First-principles data

Task: estimate the r2SCAN+rVV10 result for the band of the torsion of SiH bonded to Si (mixed with the bend of H bonded to two Si; one mode per cell) at the reacting site after the step SiH3* → SiH* + H2(g) (at two bonded surface atoms (Si-SiH3 and Si-H)) on otherwise H-covered Si(110) (1.3 nm² cell) (remark: not checked against measurements; the product may have lower forms).
Answer: infrared band strength per cell for out-of-plane polarisation 1.3 km/mol

Q: What does GGA-PBEsol give for the band of the O-H stretch of hydrogen-bonded OH bonded to Si (3 modes per cell) at the reacting site after the step O-H* + HfCl4 → O-HfCl3* + HCl on α-quartz SiO2(0001) with 9.7 geminal silanols per nm² (1.4 nm² cell) (remark: not checked against measurements; the product may have lower forms)?
A: The infrared band strength per cell for out-of-plane polarisation is 17 km/mol.

Q: What does r2SCAN+rVV10 give for the band of the twist of NH2 bonded to Hf and Si (one mode per cell) at the reacting site after the step N-H* + HfCl4 → N-HfCl3* + HCl on amorphous Si3N4 with 4.3 NH2/nm² and 4.3 NH/nm² (cell covering 1.2 square nanometres) (remark: not checked against measurements; one small patch, and a learned potential made the glass; the product may have lower forms)?
A: The infrared band strength per cell for out-of-plane polarisation is 0.0 km/mol.